Computed values

Compound; Symmetry; System; Functional; Remark; Result
interstitial H near the interface of HfO2 on In-terminated InP(001); -; 1.5 Å into the InP from interface 2, the lower cation-terminated (001) face of InP against HfO2, bonded to 1 P at charge +1, bonded to 1 P at charge -1; TASK; "one site in one model; a charge may be bound only by the small cell; the same calculation in HSE06 missed its lab check"; effective correlation energy U_eff at charge state 0 -0.38 eV
the gas-phase dissociative electron attachment e⁻ + GeMe2(tBu) → GeMe(tBu) + CH3⁻; -; -; B2GP-PLYP-D3(BJ)//ωB97X-D3(BJ); not checked against measurements; thermochemical onset at 0 K 2.17 eV
the asymmetric 22.6° grain boundary (13 -11 3)/(7 13 -9) (Σ13) in fcc Ir; -; -; PBEsol + Landauer transport; the same calculation in r2SCAN missed its lab check; "area-specific resistance 0.539 fΩ m²; mean probability of electron backscattering into the (13 -11 3) grain for incidence from that grain 52.4 %; mean probability of electron backscattering into the (7 13 -9) grain for incidence from that grain 51.3 %; area-normalized Landauer conductance 0.9618 ×10¹⁵ S/m²"
tetragonal dimolybdenum nitride; I4_1/amd, no. 141; Al interstitial (Al_i); PBEsol on r2SCAN geometries; "not checked against measurements; the host's order may not be its lowest; the perfect host can distort, which makes this less sure; a lower, rearranged form of the interstitial may be missing; a lower, disordered structure isn't counted; it pushes an atom of N off its site"; dissolution energy of Al, referenced to bulk Al 5.02 eV
aqueous-phase Si–N bond cleavage by H2O in the silicon nitride model cluster Si(NH2)F2-N(SiH3)2; -; in neat water with 3 additional explicit waters, associative route; ωB97M-V/SMD//B3LYP-D4; this method missed its lab check; "third-intermediate (adduct) electronic energy relative to the reactants at infinite separation -80.0 kJ/mol; electronic energy of the fourth transition state relative to the separated reactants (3 H transfers) -32.4 kJ/mol; ΔE(INT4, adduct) vs. separated reactants -96.0 kJ/mol; ΔE_el(TS5, Si–N cleavage) vs. separated reactants -84.9 kJ/mol; electronic energy of the product complex relative to the isolated reactants -118.4 kJ/mol"
the aqueous cleavage of the Si-C bond of Si(OH)3-CH2SiH3 (a cluster model of SiC or SiCO) by acid hydrolysis with H3O⁺; -; 3 further explicit waters, etchant at 1 mol/L, dissociative path; DLPNO-CCSD(T)/CBS//B3LYP-D4 plus ωB97M-V/SMD solvation; "this method missed its lab check; the change with temperature is unreliable; probably too high, as the hydronium must stay beside the bond"; "log10 of the per-bond transition state theory rate in s⁻¹ at 80 °C in 1 M etchant -14.1; log10 of the per-bond transition state theory rate in s⁻¹ at 160 °C in 1 M etchant -11.0"
unsupported 8-cation-layer (011) slab cleaved from ferroelectric o-HfO2 (Pca21); -; polarization along c, fluorine substituted for oxygen 2:1 on both surfaces, 1 O replaced per surface per 37 Å² cell; r2SCAN+rVV10; "not checked against measurements; it may have no barrier to the lower form; only metastable"; E_vac at the face with positive polarisation charge referenced to E_vac at the face with negative polarisation charge -1.32 eV
180° ferroelectric domain wall parallel to (010) in the polar orthorhombic (Pca2_1) phase of Hf0.917Y0.042Nb0.042O2; -; tetragonal mode unchanged in sign across the wall, no offset between polar layers, one random occupation of a 216-site cell; r2SCAN+rVV10; "not checked against measurements; the walls aren't all flat"; "domain-wall energy 385 mJ/m²; mean barrier for the wall to move one step, held flat (with oxygen staying in its cation tetrahedron) 90 mJ/m²"
monoclinic ScAl7N8; Cm, no. 8; Ni interstitial (Ni_i), alloy with an ordered atomic arrangement; DD-RSH-CAM; "a lower state may be missing; this method missed its lab check"; "highest stable charge state 2 e; lowest stable defect charge state -1 e"
gaseous WO2(OH)(OtBu)⁻; -; doublet, anion of: (tert-butoxo)(hydroxo)dioxotungsten; ωB97X-D3(BJ); -; "net Hirshfeld charge on the W atom 0.61 e; partial charge (Hirshfeld) per terminal O on the central W -0.48 e; Hirshfeld charge on the OH ligand -0.30 e; Hirshfeld partial charge of the tert-butoxo ligand -0.35 e; W Hirshfeld spin population 0.82; unpaired spin population on each terminal O of the central W from Hirshfeld analysis 0.01"
gaseous ReH4; -; name: rhenium tetrahydride; PBE0-D3(BJ)//ωB97X-D3(BJ); not checked against measurements; "vertical ionization energy 8.06 eV; adiabatic ionisation potential (AIP) 8.09 eV; vertical electron affinity 1.20 eV; adiabatic electron affinity (EA_a) 1.46 eV; anion vertical detachment energy 3.02 eV"
appearance of Br⁺ from gaseous SiHBr2 under electron impact (co-products: SiHBr + 2 e⁻); -; -; r2SCAN-D4//ωB97X-D3(BJ); not checked against measurements; thermochemical onset at 0 K 14.81 eV
CuAl2; I4/mcm; Si on Al's site; RPBE; not checked against measurements; "formation energy relative to the most stable Si site in the extreme Cu-rich limit, where a native defect has zero formation energy 0.00 eV; formation energy relative to the most stable Si site in the extreme Al-rich limit, where a native defect has zero formation energy 0.35 eV; defect formation energy relative to the lowest-energy Si site, with chemical potentials halfway between their extremes 0.00 eV"
Gd-substituted m-phase HfO2 (P21/c) with a Gd cation fraction of 6.25% and a compensating O-vacancy fraction of 1.56%; -; epitaxial constraint: polar phase (001), biaxial strain +1%, orientation of lowest energy for this phase, 1 SQS, Hf30Gd2O63; r2SCAN+rVV10; not checked against measurements; "direction-averaged clamped-strain static permittivity 17.6; clamped static out-of-plane κ for the long axis along the film normal and the 2-fold axis in the film plane 15.0; direction-averaged optical permittivity 4.54; minimum principal static dielectric constant (clamped, constant strain) 14.6; intermediate principal static κ at fixed strain 18.9; maximum principal static dielectric constant, strain-clamped 19.4"
gaseous InH2Me⁺; -; doublet, cation of: dihydrido(methyl)indium; ωB97X-D3(BJ); -; "distance between the central In atom and a coordinating H atom 1.666 Å; d(In–C) 2.565 Å; minimum bond angle θ(C–In–H) 97 deg; θ_max(C–In–H) 98 deg; H–In–H valence angle 166 deg"
bare Mo(110); -; "C atom (bonded to 3 H and N; one of 2 alike) of intact adsorbed SiMe3(NMe2), coverage 0.89 per nm²"; RPBE ΔSCF on r2SCAN+rVV10 geometries; "its lab check passed, but had no case like this; at best metastable, as a reacted form is lower"; E_B(C 1s) (E_F = 0, calibrated to one experimental line) 285.81 eV